Relaxed structures from a DFT study of these cases:
- the reaction Ga(SCH3)2* + F* + CH3SH(g) → Ga(SCH3)3* + HF(g) at a top Ga atom (originally bonded to 5 F) on GaF3(01-12) at its fivefold site
- the reaction Ga(SCH3)3* → Ga vacancy + Ga(SCH3)3(g) at a top Ga atom (originally bonded to 5 F) on GaF3(01-12) at its fivefold site
- the reaction Ga* + 3 F* → Ga vacancy + GaF3(g) at a top Ga atom (originally bonded to 5 F) on GaF3(01-12) at its fivefold site
- the reaction Ga* + 3 F* + 3 CH3SH(g) → Ga vacancy + Ga(SCH3)3(g) + 3 HF(g) at a top Ga atom (originally bonded to 5 F) on GaF3(01-12) at its fivefold site
- the vacancy left by removing a top Ga atom (originally bonded to 5 F) and 3 F on GaF3(01-12) at its fivefold site
- the etch reaction GaF3(s) + 3 CH3SH(g) → Ga(SCH3)3(g) + 3 HF(g) of bulk GaF3 (R-3c)
- a top Ga atom (originally bonded to 5 F) carrying 2 SCH3 (the surface has 2 F fewer) on GaF3(01-12) at its fivefold site
- a top Ga atom (originally bonded to 5 F) carrying 3 SCH3 (the surface has 3 F fewer) on GaF3(01-12) at its fivefold site

They can include metastable forms and reference structures, such as a clean host or a free molecule. Learned potentials proposed many of the starting structures, and made any amorphous part.

A slab (C3F141Ga48H9S3), relaxed in r2SCAN+rVV10 with the first 56 atoms held:
204
Lattice="14.2072 0 0 0.9766 14.1736 0 0 0 30" pbc="T T F"
F 6.819 0.623 6
F 13.922 0.623 6
F 3.511 4.167 6.001
F 10.614 4.166 6
F 7.306 7.71 6
F 14.411 7.71 6
F 3.999 11.253 6
F 11.103 11.253 6
F 2.131 0.551 7.268
F 9.235 0.551 7.268
F 4.355 1.89 7.332
F 11.459 1.89 7.331
F 5.927 4.095 7.269
F 13.031 4.095 7.268
F 1.047 5.433 7.332
F 8.151 5.433 7.331
F 2.62 7.638 7.269
F 9.723 7.638 7.268
F 4.843 8.977 7.332
F 11.947 8.977 7.331
F 6.415 11.182 7.269
F 13.519 11.181 7.269
F 1.536 12.52 7.332
F 8.639 12.52 7.331
Ga 0.254 0.226 7.605
Ga 7.357 0.226 7.605
Ga 4.05 3.77 7.606
Ga 11.153 3.77 7.605
Ga 0.742 7.313 7.606
Ga 7.846 7.313 7.605
Ga 4.538 10.857 7.606
Ga 11.642 10.857 7.605
Ga 3.792 0.278 8.02
Ga 10.896 0.278 8.02
Ga 0.484 3.821 8.02
Ga 7.588 3.821 8.02
Ga 4.28 7.365 8.02
Ga 11.384 7.365 8.02
Ga 0.973 10.908 8.02
Ga 8.076 10.908 8.02
F 7.137 2.047 8.249
F 14.241 2.047 8.249
F 2.252 3.317 8.225
F 9.355 3.317 8.225
F 3.829 5.591 8.25
F 10.933 5.591 8.249
F 6.048 6.86 8.226
F 13.151 6.86 8.225
F 7.626 9.134 8.249
F 14.729 9.134 8.25
F 2.74 10.403 8.226
F 9.844 10.403 8.225
F 4.318 12.678 8.249
F 11.421 12.678 8.249
F 6.536 13.947 8.225
F 13.639 13.947 8.225
F 11.672 3.425 9.454
F 4.583 3.456 9.47
F 1.232 7.034 9.515
F 8.343 6.99 9.483
F 5.087 10.528 9.455
F 12.126 10.56 9.51
F 1.766 14.075 9.458
F 8.859 14.076 9.466
F 3.426 0.885 9.71
F 10.517 0.864 9.714
F 7.217 4.432 9.709
F 14.325 4.386 9.718
F 3.93 8 9.698
F 10.921 7.976 9.681
F 7.727 11.52 9.712
F 14.798 11.545 9.689
F 13.309 7.968 10.742
F 11.88 5.771 10.823
F 1.552 9.347 10.815
F 2.98 11.545 10.809
F 5.78 0.896 10.857
F 12.876 0.873 10.854
F 1.015 2.228 10.881
F 8.126 2.247 10.867
F 2.479 4.42 10.872
F 9.567 4.429 10.856
F 4.827 5.799 10.898
F 8.59 9.325 10.89
F 5.323 12.882 10.863
F 12.395 12.862 10.933
F 6.257 7.971 10.963
F 10.076 11.522 10.95
Ga 0.478 0.456 11.209
Ga 7.58 0.472 11.214
Ga 4.27 4.016 11.223
Ga 11.379 3.996 11.199
Ga 8.075 7.55 11.238
Ga 4.76 11.109 11.191
Ga 0.91 7.59 11.342
Ga 11.883 11.081 11.319
Ga 11.629 7.56 11.387
Ga 1.228 11.078 11.42
Ga 4.036 0.477 11.475
Ga 11.135 0.467 11.478
Ga 0.729 4.013 11.508
Ga 7.83 4.017 11.469
Ga 4.468 7.574 11.455
Ga 8.315 11.115 11.475
F 2.234 0.05 11.832
F 9.318 0.064 11.845
F 10.827 2.296 11.831
F 6.028 3.605 11.829
F 13.104 3.578 11.832
F 14.598 5.808 11.824
F 2.72 7.141 11.839
F 6.504 10.691 11.817
F 13.649 10.657 11.813
F 0.946 12.916 11.825
F 8.014 12.944 11.847
F 3.757 2.3 11.851
F 7.546 5.845 11.864
F 9.824 7.157 11.859
F 4.237 9.406 11.855
F 11.316 9.351 11.858
F 14.687 8.214 12.945
F 0.094 1.057 12.991
F 7.205 1.138 12.982
F 3.943 4.642 13.009
F 10.995 4.629 12.973
F 4.413 11.748 12.972
F 7.775 8.174 13.063
F 11.63 11.634 13.131
F 4.59 0.121 13.231
F 11.687 0.161 13.231
F 1.251 3.58 13.23
F 8.374 3.683 13.237
F 12.13 7.083 13.153
F 8.827 10.748 13.223
F 1.87 10.826 13.155
F 4.951 7.257 13.287
F 2.51 1.028 14.432
F 12.409 9.437 14.378
F 6.787 11.676 14.403
F 13.953 11.732 14.432
F 9.587 1.091 14.453
F 4.913 2.423 14.464
F 12.011 2.428 14.466
F 6.303 4.562 14.487
F 13.391 4.613 14.497
F 1.73 5.854 14.483
F 8.695 6.018 14.456
F 9.149 13.11 14.464
Ga 11.614 4.214 14.636
F 5.41 9.517 14.559
Ga 5 11.339 14.644
F 2.075 13.118 14.648
Ga 7.792 0.734 14.659
Ga 0.695 0.776 14.682
Ga 4.479 4.215 14.694
Ga 8.372 7.795 14.74
Ga 12.094 7.66 14.9
Ga 1.524 11.317 14.945
Ga 12.17 11.266 14.925
F 10.217 8.075 14.98
Ga 4.303 0.683 15.078
Ga 11.394 0.691 15.068
Ga 8.113 4.22 15.079
Ga 1.07 4.338 15.11
Ga 4.903 7.694 15.083
Ga 8.572 11.353 15.053
F 9.964 3.766 15.349
F 3.36 10.905 15.338
F 10.348 10.856 15.282
F 6.165 0.261 15.38
F 13.264 0.269 15.402
F 0.565 2.417 15.441
F 11.382 5.883 15.416
F 1.051 9.54 15.351
F 8.12 9.462 15.441
F 4.856 12.997 15.439
F 11.853 13.073 15.376
F 7.636 2.394 15.468
F 2.924 3.715 15.488
F 4.444 5.893 15.505
F 6.691 7.356 15.497
F 3.82 8.327 16.268
S 13.679 7.432 16.443
F 3.952 1.206 16.704
F 11.067 1.227 16.705
F 7.838 4.858 16.683
F 1.19 11.546 16.741
F 8.183 11.858 16.682
F 0.597 4.615 16.791
Ga 14.576 9.604 17.138
S 12.535 10.66 17.188
H 2.343 7.223 17.59
H 13.558 12.833 17.553
H 11.712 6.995 17.84
H 12.974 5.721 17.94
C 12.777 6.789 17.896
C 12.797 12.244 18.053
H 11.845 12.77 18.054
C 2.01 7.369 18.612
H 13.198 7.295 18.764
H 1.208 6.677 18.856
S 1.528 9.11 18.916
H 13.099 12.008 19.071
H 2.849 7.19 19.283

A slab (C3F141Ga48H9S3), relaxed in r2SCAN+rVV10 with the first 56 atoms held:
204
Lattice="14.2072 0 0 0.9766 14.1736 0 0 0 30" pbc="T T F"
F 6.819 0.623 6
F 13.922 0.623 6
F 3.511 4.167 6.001
F 10.614 4.166 6
F 7.306 7.71 6
F 14.411 7.71 6
F 3.999 11.253 6
F 11.103 11.253 6
F 2.131 0.551 7.268
F 9.235 0.551 7.268
F 4.355 1.89 7.332
F 11.459 1.89 7.331
F 5.927 4.095 7.269
F 13.031 4.095 7.268
F 1.047 5.433 7.332
F 8.151 5.433 7.331
F 2.62 7.638 7.269
F 9.723 7.638 7.268
F 4.843 8.977 7.332
F 11.947 8.977 7.331
F 6.415 11.182 7.269
F 13.519 11.181 7.269
F 1.536 12.52 7.332
F 8.639 12.52 7.331
Ga 0.254 0.226 7.605
Ga 7.357 0.226 7.605
Ga 4.05 3.77 7.606
Ga 11.153 3.77 7.605
Ga 0.742 7.313 7.606
Ga 7.846 7.313 7.605
Ga 4.538 10.857 7.606
Ga 11.642 10.857 7.605
Ga 3.792 0.278 8.02
Ga 10.896 0.278 8.02
Ga 0.484 3.821 8.02
Ga 7.588 3.821 8.02
Ga 4.28 7.365 8.02
Ga 11.384 7.365 8.02
Ga 0.973 10.908 8.02
Ga 8.076 10.908 8.02
F 7.137 2.047 8.249
F 14.241 2.047 8.249
F 2.252 3.317 8.225
F 9.355 3.317 8.225
F 3.829 5.591 8.25
F 10.933 5.591 8.249
F 6.048 6.86 8.226
F 13.151 6.86 8.225
F 7.626 9.134 8.249
F 14.729 9.134 8.25
F 2.74 10.403 8.226
F 9.844 10.403 8.225
F 4.318 12.678 8.249
F 11.421 12.678 8.249
F 6.536 13.947 8.225
F 13.639 13.947 8.225
F 11.673 3.426 9.451
F 4.583 3.454 9.469
F 1.232 7.035 9.516
F 8.345 6.991 9.482
F 5.087 10.529 9.458
F 12.125 10.56 9.512
F 1.766 14.074 9.458
F 8.857 14.074 9.466
F 3.427 0.884 9.711
F 10.515 0.866 9.712
F 7.215 4.433 9.708
F 14.325 4.388 9.717
F 3.929 8 9.698
F 10.919 7.982 9.678
F 7.728 11.516 9.715
F 14.803 11.54 9.693
F 13.31 7.971 10.739
F 12.878 0.874 10.848
F 11.879 5.776 10.814
F 1.554 9.347 10.821
F 2.982 11.542 10.822
F 5.778 0.892 10.856
F 1.014 2.228 10.878
F 8.123 2.246 10.866
F 2.479 4.42 10.872
F 9.565 4.433 10.85
F 4.827 5.798 10.897
F 8.591 9.325 10.895
F 5.324 12.879 10.867
F 12.393 12.861 10.929
F 6.256 7.97 10.96
F 10.076 11.52 10.956
Ga 0.477 0.456 11.209
Ga 7.579 0.47 11.214
Ga 4.27 4.014 11.222
Ga 11.378 3.999 11.195
Ga 8.074 7.549 11.236
Ga 4.763 11.106 11.196
Ga 0.91 7.59 11.343
Ga 11.885 11.083 11.322
Ga 11.629 7.564 11.381
Ga 1.229 11.076 11.429
Ga 4.035 0.475 11.476
Ga 11.134 0.47 11.473
Ga 0.729 4.013 11.506
Ga 7.83 4.017 11.467
Ga 4.467 7.571 11.455
Ga 8.317 11.114 11.48
F 2.235 0.048 11.83
F 9.317 0.062 11.839
F 10.821 2.3 11.82
F 6.028 3.604 11.828
F 13.103 3.583 11.83
F 14.598 5.808 11.823
F 2.72 7.14 11.84
F 6.507 10.692 11.828
F 13.648 10.657 11.817
F 0.947 12.914 11.827
F 3.758 2.298 11.851
F 7.545 5.845 11.862
F 9.824 7.161 11.859
F 4.241 9.403 11.858
F 11.319 9.352 11.862
F 8.014 12.941 11.852
F 14.687 8.214 12.947
F 0.102 1.055 12.99
F 7.198 1.131 12.981
F 3.947 4.64 13.007
F 10.996 4.641 12.963
F 4.418 11.742 12.981
F 12.14 7.091 13.143
F 7.767 8.178 13.059
F 11.626 11.631 13.135
F 4.588 0.114 13.232
F 11.692 0.164 13.216
F 1.249 3.578 13.227
F 8.373 3.679 13.233
F 8.829 10.75 13.236
F 1.861 10.819 13.171
F 4.951 7.254 13.287
F 2.508 1.02 14.438
F 9.578 1.103 14.417
F 12.019 2.436 14.398
F 8.692 6.014 14.441
F 12.406 9.45 14.416
F 13.949 11.735 14.433
F 4.919 2.416 14.455
F 6.308 4.559 14.491
F 13.395 4.62 14.523
F 1.74 5.846 14.475
F 6.788 11.664 14.451
F 9.143 13.104 14.481
Ga 11.617 4.21 14.623
F 5.404 9.512 14.559
Ga 7.794 0.735 14.659
Ga 0.69 0.769 14.688
Ga 4.485 4.208 14.69
Ga 8.365 7.787 14.73
Ga 4.991 11.332 14.656
F 2.07 13.111 14.657
Ga 12.092 7.659 14.889
Ga 12.172 11.298 14.936
F 10.211 8.075 14.96
Ga 1.515 11.309 14.964
Ga 4.302 0.681 15.077
Ga 11.393 0.715 15.052
Ga 8.12 4.215 15.077
Ga 1.082 4.331 15.106
Ga 4.899 7.687 15.083
Ga 8.582 11.346 15.063
F 9.969 3.761 15.336
F 10.368 10.852 15.309
F 11.82 13.116 15.338
F 6.167 0.256 15.379
F 13.253 0.279 15.389
F 0.566 2.418 15.438
F 11.366 5.885 15.39
F 1.019 9.536 15.388
F 3.352 10.895 15.352
F 4.85 12.993 15.443
F 7.635 2.394 15.471
F 2.933 3.701 15.48
F 4.443 5.887 15.503
F 6.69 7.354 15.495
F 8.134 9.451 15.45
F 3.833 8.324 16.282
S 13.651 7.427 16.451
F 3.964 1.209 16.703
F 11.064 1.344 16.652
F 7.857 4.871 16.677
F 1.159 11.551 16.746
F 8.249 11.807 16.72
F 0.641 4.618 16.795
H 11.102 9.099 17.194
Ga 14.516 9.603 17.168
S 12.67 10.974 17.238
H 2.303 7.262 17.566
H 11.725 6.748 17.806
H 13.101 5.597 17.859
C 12.803 6.642 17.865
C 11.307 9.94 17.852
H 10.423 10.573 17.913
C 1.986 7.364 18.599
H 1.226 6.625 18.839
H 13.176 7.141 18.759
H 11.585 9.587 18.843
S 1.417 9.068 18.965
H 2.849 7.209 19.244

A slab (C3F141Ga48H9S3), relaxed in r2SCAN+rVV10 with the first 56 atoms held:
204
Lattice="14.2072 0 0 0.9766 14.1736 0 0 0 30" pbc="T T F"
F 6.819 0.623 6
F 13.922 0.623 6
F 3.511 4.167 6.001
F 10.614 4.166 6
F 7.306 7.71 6
F 14.411 7.71 6
F 3.999 11.253 6
F 11.103 11.253 6
F 2.131 0.551 7.268
F 9.235 0.551 7.268
F 4.355 1.89 7.332
F 11.459 1.89 7.331
F 5.927 4.095 7.269
F 13.031 4.095 7.268
F 1.047 5.433 7.332
F 8.151 5.433 7.331
F 2.62 7.638 7.269
F 9.723 7.638 7.268
F 4.843 8.977 7.332
F 11.947 8.977 7.331
F 6.415 11.182 7.269
F 13.519 11.181 7.269
F 1.536 12.52 7.332
F 8.639 12.52 7.331
Ga 0.254 0.226 7.605
Ga 7.357 0.226 7.605
Ga 4.05 3.77 7.606
Ga 11.153 3.77 7.605
Ga 0.742 7.313 7.606
Ga 7.846 7.313 7.605
Ga 4.538 10.857 7.606
Ga 11.642 10.857 7.605
Ga 3.792 0.278 8.02
Ga 10.896 0.278 8.02
Ga 0.484 3.821 8.02
Ga 7.588 3.821 8.02
Ga 4.28 7.365 8.02
Ga 11.384 7.365 8.02
Ga 0.973 10.908 8.02
Ga 8.076 10.908 8.02
F 7.137 2.047 8.249
F 14.241 2.047 8.249
F 2.252 3.317 8.225
F 9.355 3.317 8.225
F 3.829 5.591 8.25
F 10.933 5.591 8.249
F 6.048 6.86 8.226
F 13.151 6.86 8.225
F 7.626 9.134 8.249
F 14.729 9.134 8.25
F 2.74 10.403 8.226
F 9.844 10.403 8.225
F 4.318 12.678 8.249
F 11.421 12.678 8.249
F 6.536 13.947 8.225
F 13.639 13.947 8.225
F 11.673 3.426 9.452
F 4.583 3.454 9.469
F 1.232 7.035 9.516
F 8.344 6.991 9.483
F 5.087 10.529 9.458
F 12.125 10.56 9.512
F 1.766 14.074 9.458
F 8.857 14.074 9.466
F 3.427 0.884 9.711
F 10.515 0.866 9.712
F 7.216 4.433 9.709
F 14.324 4.389 9.716
F 3.931 8 9.698
F 10.918 7.981 9.679
F 7.728 11.515 9.715
F 14.803 11.54 9.693
F 13.31 7.971 10.739
F 12.878 0.875 10.848
F 11.879 5.776 10.814
F 1.554 9.347 10.822
F 2.982 11.542 10.821
F 5.779 0.892 10.856
F 1.014 2.228 10.875
F 8.124 2.246 10.865
F 2.48 4.42 10.871
F 9.566 4.433 10.852
F 4.828 5.798 10.896
F 8.591 9.325 10.895
F 5.323 12.878 10.867
F 12.393 12.861 10.93
F 6.255 7.969 10.962
F 10.075 11.519 10.956
Ga 0.477 0.456 11.209
Ga 7.579 0.47 11.214
Ga 4.271 4.014 11.221
Ga 11.379 4 11.196
Ga 8.073 7.549 11.237
Ga 4.762 11.106 11.196
Ga 0.909 7.59 11.343
Ga 11.885 11.083 11.322
Ga 11.628 7.564 11.381
Ga 1.229 11.077 11.429
Ga 4.035 0.475 11.476
Ga 11.135 0.471 11.472
Ga 0.729 4.013 11.503
Ga 7.831 4.016 11.467
Ga 4.466 7.571 11.456
Ga 8.317 11.114 11.48
F 2.234 0.049 11.83
F 9.317 0.062 11.839
F 10.822 2.301 11.82
F 6.029 3.603 11.827
F 13.103 3.583 11.831
F 14.597 5.808 11.822
F 2.719 7.139 11.838
F 6.507 10.692 11.828
F 13.648 10.658 11.817
F 0.947 12.915 11.827
F 3.758 2.298 11.851
F 7.545 5.845 11.864
F 9.823 7.16 11.859
F 4.24 9.403 11.858
F 11.319 9.352 11.862
F 8.015 12.941 11.852
F 14.685 8.214 12.947
F 0.102 1.058 12.989
F 7.199 1.131 12.981
F 3.949 4.639 13.006
F 10.999 4.643 12.965
F 4.418 11.741 12.981
F 12.138 7.09 13.144
F 7.766 8.178 13.06
F 11.625 11.631 13.135
F 4.588 0.114 13.231
F 11.694 0.165 13.215
F 1.248 3.574 13.224
F 8.378 3.679 13.233
F 8.829 10.75 13.237
F 1.862 10.821 13.171
F 4.944 7.256 13.291
F 2.51 1.025 14.439
F 9.579 1.103 14.416
F 12.02 2.438 14.4
F 8.691 6.015 14.445
F 12.405 9.448 14.416
F 13.949 11.736 14.428
F 4.927 2.414 14.453
F 6.312 4.559 14.484
F 13.398 4.622 14.531
F 1.751 5.843 14.455
F 6.788 11.66 14.453
F 9.145 13.103 14.48
Ga 11.619 4.213 14.625
F 5.396 9.51 14.571
F 2.071 13.116 14.648
Ga 7.795 0.734 14.658
Ga 0.691 0.775 14.686
Ga 4.491 4.205 14.687
Ga 8.36 7.788 14.732
Ga 4.991 11.333 14.657
Ga 12.089 7.659 14.889
Ga 12.173 11.299 14.935
F 10.209 8.075 14.959
Ga 1.515 11.318 14.962
Ga 4.305 0.681 15.077
Ga 11.394 0.716 15.052
Ga 8.121 4.214 15.077
Ga 1.092 4.333 15.097
Ga 4.888 7.684 15.089
Ga 8.583 11.346 15.063
F 9.971 3.764 15.338
F 10.369 10.851 15.308
F 11.821 13.116 15.335
F 6.169 0.254 15.378
F 13.255 0.282 15.388
F 0.567 2.423 15.439
F 11.37 5.888 15.397
F 1.028 9.542 15.39
F 3.352 10.9 15.354
F 4.851 12.995 15.442
F 7.637 2.393 15.471
F 2.937 3.695 15.472
F 4.448 5.88 15.506
F 6.683 7.356 15.496
F 8.133 9.451 15.453
F 3.813 8.309 16.287
S 13.666 7.431 16.436
F 3.968 1.21 16.703
F 11.062 1.34 16.652
F 7.851 4.866 16.677
F 1.16 11.563 16.741
F 8.251 11.808 16.721
F 0.67 4.635 16.788
H 11.109 9.095 17.19
Ga 14.519 9.603 17.164
S 12.673 10.974 17.235
H 13.023 5.547 17.737
C 11.313 9.937 17.849
C 12.861 6.614 17.853
H 1.642 6.94 17.879
H 11.807 6.861 17.929
H 10.428 10.567 17.91
H 3.146 7.617 18.511
H 13.392 6.977 18.733
C 2.09 7.472 18.716
H 11.594 9.583 18.839
S 1.321 9.106 19.028
H 1.956 6.884 19.622

A slab (C3F141Ga48H9S3), relaxed in r2SCAN+rVV10 with the first 56 atoms held:
204
Lattice="14.2072 0 0 0.9766 14.1736 0 0 0 30" pbc="T T F"
F 6.819 0.623 6
F 13.922 0.623 6
F 3.511 4.167 6.001
F 10.614 4.166 6
F 7.306 7.71 6
F 14.411 7.71 6
F 3.999 11.253 6
F 11.103 11.253 6
F 2.131 0.551 7.268
F 9.235 0.551 7.268
F 4.355 1.89 7.332
F 11.459 1.89 7.331
F 5.927 4.095 7.269
F 13.031 4.095 7.268
F 1.047 5.433 7.332
F 8.151 5.433 7.331
F 2.62 7.638 7.269
F 9.723 7.638 7.268
F 4.843 8.977 7.332
F 11.947 8.977 7.331
F 6.415 11.182 7.269
F 13.519 11.181 7.269
F 1.536 12.52 7.332
F 8.639 12.52 7.331
Ga 0.254 0.226 7.605
Ga 7.357 0.226 7.605
Ga 4.05 3.77 7.606
Ga 11.153 3.77 7.605
Ga 0.742 7.313 7.606
Ga 7.846 7.313 7.605
Ga 4.538 10.857 7.606
Ga 11.642 10.857 7.605
Ga 3.792 0.278 8.02
Ga 10.896 0.278 8.02
Ga 0.484 3.821 8.02
Ga 7.588 3.821 8.02
Ga 4.28 7.365 8.02
Ga 11.384 7.365 8.02
Ga 0.973 10.908 8.02
Ga 8.076 10.908 8.02
F 7.137 2.047 8.249
F 14.241 2.047 8.249
F 2.252 3.317 8.225
F 9.355 3.317 8.225
F 3.829 5.591 8.25
F 10.933 5.591 8.249
F 6.048 6.86 8.226
F 13.151 6.86 8.225
F 7.626 9.134 8.249
F 14.729 9.134 8.25
F 2.74 10.403 8.226
F 9.844 10.403 8.225
F 4.318 12.678 8.249
F 11.421 12.678 8.249
F 6.536 13.947 8.225
F 13.639 13.947 8.225
F 4.586 3.442 9.461
F 11.672 3.443 9.472
F 1.231 7.034 9.518
F 8.32 7.027 9.509
F 5.067 10.534 9.464
F 12.166 10.531 9.453
F 1.769 14.058 9.455
F 8.855 14.068 9.462
F 3.415 0.878 9.712
F 10.515 0.863 9.712
F 7.226 4.425 9.708
F 14.328 4.413 9.706
F 10.996 7.947 9.711
F 3.936 8.001 9.698
F 7.693 11.495 9.714
F 14.781 11.561 9.685
F 13.333 7.968 10.82
F 1.534 9.36 10.791
F 2.953 11.536 10.844
F 10.043 11.52 10.848
F 12.877 0.84 10.852
F 5.769 0.888 10.86
F 1.031 2.219 10.856
F 8.129 2.232 10.854
F 2.492 4.413 10.852
F 9.591 4.414 10.881
F 4.842 5.792 10.889
F 11.936 5.766 10.912
F 5.295 12.878 10.882
F 12.392 12.859 10.878
F 6.252 7.984 10.965
F 8.592 9.323 10.962
Ga 0.48 0.453 11.193
Ga 7.578 0.47 11.209
Ga 4.287 4.012 11.211
Ga 11.402 3.99 11.243
Ga 4.745 11.099 11.205
Ga 11.846 11.083 11.197
Ga 8.067 7.542 11.313
Ga 0.931 7.586 11.346
Ga 1.192 11.07 11.408
Ga 4.028 0.479 11.476
Ga 11.128 0.455 11.477
Ga 0.74 4.015 11.468
Ga 7.843 4.009 11.463
Ga 4.488 7.568 11.459
Ga 11.643 7.552 11.486
Ga 8.3 11.114 11.481
F 9.316 0.044 11.841
F 2.22 0.059 11.848
F 10.844 2.264 11.835
F 13.153 3.528 11.804
F 6.03 3.575 11.81
F 2.74 7.118 11.811
F 9.832 7.084 11.805
F 11.326 9.395 11.817
F 6.485 10.704 11.844
F 13.599 10.696 11.808
F 8.003 12.947 11.829
F 3.752 2.3 11.851
F 0.427 5.804 11.851
F 7.515 5.818 11.85
F 4.22 9.402 11.865
F 0.957 12.907 11.853
F 7.2 1.12 12.982
F 14.273 1.086 12.967
F 11.103 4.537 13.024
F 3.947 4.637 12.995
F 0.631 8.268 12.962
F 4.351 11.742 12.984
F 11.46 11.724 12.984
F 7.683 8.102 13.119
F 4.551 0.119 13.246
F 11.663 0.084 13.245
F 1.292 3.571 13.198
F 8.378 3.642 13.207
F 1.767 10.758 13.196
F 8.845 10.849 13.238
F 4.936 7.254 13.3
F 12.204 7.314 13.269
F 10.083 8.448 13.973
F 13.856 11.735 14.301
F 2.477 1.074 14.437
F 12.061 2.382 14.379
F 6.329 4.551 14.423
F 13.475 4.714 14.45
F 1.797 5.901 14.442
F 8.616 6.022 14.402
F 6.729 11.737 14.4
F 9.596 1.033 14.482
F 4.92 2.41 14.475
F 9.139 13.133 14.479
Ga 0.671 0.857 14.65
F 5.355 9.551 14.627
F 2.044 13.174 14.632
Ga 7.773 0.753 14.674
Ga 4.529 4.217 14.665
Ga 4.951 11.353 14.657
Ga 12.04 11.389 14.667
Ga 11.675 4.168 14.765
Ga 8.456 7.842 14.836
F 12.388 9.595 14.77
Ga 1.454 11.437 14.88
Ga 8.15 4.258 15.041
Ga 1.096 4.373 14.983
H 14.607 7.654 15.038
Ga 11.476 7.779 15.02
Ga 4.288 0.686 15.085
Ga 11.406 0.718 15.068
F 11.149 5.924 15.139
Ga 4.929 7.679 15.1
Ga 8.524 11.39 15.076
F 9.929 3.682 15.277
F 3.254 10.94 15.311
F 6.132 0.265 15.393
F 13.295 0.309 15.418
F 0.534 2.507 15.427
F 2.932 3.706 15.407
F 8.051 9.583 15.379
F 10.384 10.992 15.415
F 7.618 2.4 15.451
F 4.501 5.851 15.536
F 4.78 13.012 15.456
F 11.987 13.03 15.489
F 6.693 7.429 15.56
C 14.553 7.967 16.077
F 3.653 8.245 16.123
F 9.776 7.735 16.184
H 14.707 9.035 16.192
F 0.87 11.054 16.471
F 12.209 4.066 16.572
F 3.858 1.228 16.695
F 11.109 1.267 16.701
F 7.821 4.804 16.674
H 1.092 7.446 16.671
F 8.13 11.958 16.682
S 12.91 7.641 16.815
S 0.96 4.873 17.314
Ga 12.968 5.441 17.642
H 1.894 2.74 17.832
H 14.313 2.673 17.923
C 0.992 3.254 18.162
H 9.877 4.788 18.28
H 10.774 3.264 18.536
C 10.481 4.212 18.978
H 1.04 3.457 19.229
S 11.946 5.169 19.542
H 9.904 4.034 19.883
